Zn$_{2}$Cu$_{7}$ in No. 189, neutral Cu vacancy (V$_\text{Cu}$) (11-fold site), 27-atom cell, Zn-rich
functional: DFT-PBEsol
formation energy: 1.03 eV